Task: estimate the DFT (PBE) result for LaHgTl (P63mc).
Answer: formation enthalpy -0.5 eV/atom